Computed values

With r²SCAN, we obtain for LiBeP (P4/nmm) a bulk modulus of 65 GPa.
With PBEsol, we obtain for Si: silicon with 3 N added and 1 Si removed, in charge state +1, structure 7404fc an energy from the start of -1.31 eV.
Measurements on Sn3N4 (Fd-3m) find a band gap of 1.55 eV (γ, spinel). Calculations on spinel Sn3N4 with r2SCAN+rVV10 yield a theoretical band gap of 1.0 eV.
Calculations on a (10-11)-oriented NiAs-type RhBi surface (P6_3/mmc) with PBE yield a work function of 4.1 eV.
Calculations on KRaBaPt (P3m1) with r²SCAN yield a density of 4.55 g/cm³, an energy above competing phases of 2 meV/atom, a cohesive energy of 3.02 eV/atom and a states at Fermi level of 0.55 per eV per atom.
With r²SCAN, we obtain for NdPt2Ge2 (P4/nmm) (remark: 4f moments left out) a net moment of 0.0 μB per atom.
Calculations on Lu5In3 (P63/mcm) with PBE yield a density of 9.28 g/cm³, an energy above competing phases of 9 meV/atom, a cohesive energy of 3.81 eV/atom and a states at Fermi level of 1.16 per eV per atom.
With PBEsol, we obtain for HfO2: polar orthorhombic HfO2 with 1 Si added, and 1 Hf and 2 O removed, in charge state +2, structure 48ef60 an energy from the start of -0.21 eV.
With the study of a defect (r2SCAN, against HSE06's band edges, with one trapped carrier's self-interaction removed), we obtain for Li on Mg's site in MgPdCl4 (P-1) a defect's formation energy in mid-gap, under the growth that favours it of 0.44 eV.
With r2SCAN+rVV10, we obtain for Y2O2ICl (P4mm) a density of 5.02 g/cm³, an energy above competing phases of 24 meV/atom and a cohesive energy of 6.11 eV/atom.
Calculations on Zr3Sn2C2 (P-3m1) with r²SCAN yield a net moment of 0.0 μB per atom.
With r²SCAN, we obtain for ScSn2 (I4_1/amd) a volume of 24 Å³ per atom.
Calculations on WCr3B4 (Imm2) with r²SCAN yield a largest atomic moment of 1.05 μB, a magnetisation of 0.00 T, a size of the spin polarisation at Fermi level of 0.0 % and a lead of parallel spins over the best other order of -32 meV per magnetic atom.
With r2SCAN+D4, we obtain for LaBi2O4Br (P4/mmm) a density of 7.94 g/cm³ and an energy above competing phases of -69 meV/atom.
Calculations on TiC/1.8 nm HfO2/0.7 nm SiO2 (O-plane vacancies: 3, contact-plane vacancies: 4, 2nd plane: 1 O) with LDA yield a threshold voltage of 0.880 V, a log10 of the gate leakage of -9.30 A/cm², a channel charge of 0.000805 10¹²/cm², an effective work function of 5.08 eV and a work of separation of 9.76 J/m².
Calculations on MgAl2S4 (I-4) (gap: HSE06, wavelength: 589, thickness: 500) with r2SCAN with independent particles and HSE06's gap, at long wavelengths yield a long-wave refractive index by independent particles of 2.07 and a long-wave birefringence by independent particles of 0.006.
With r²SCAN, we obtain for Ca2SmIr2 (C2/m) (remark: 4f moments left out) a net moment of 0.0 μB per atom.
With HSE06, we obtain for Li2PbCl6 (C2/m) a theoretical band gap of 2.9 eV.
Calculations on BaZr2SeS3 (I4/mmm) with r2SCAN+rVV10 yield a theoretical band gap of 0.0 eV.
Calculations on Cs3ScICl5 (C2/c) with r2SCAN+rVV10 yield a volume of 35 Å³ per atom.
With r2SCAN+rVV10, we obtain for PbZnF6 (R-3) an energy of formation of -2.3 eV per atom.
Calculations on a (100)-oriented ZrTa4Si4 surface (P2_1) with r2SCAN+rVV10 yield a work function of 4.8 eV.
Calculations on Pb5Sn4Te10 (C2/m) with r²SCAN yield a density of 7.11 g/cm³, an energy above competing phases of 26 meV/atom, a cohesive energy of 2.98 eV/atom and a states at Fermi level of 0.04 per eV per atom.
Calculations on YInSe2 (R-3m) with r2SCAN+rVV10 yield a density of 5.36 g/cm³, an energy above competing phases of 33 meV/atom and a cohesive energy of 4.60 eV/atom.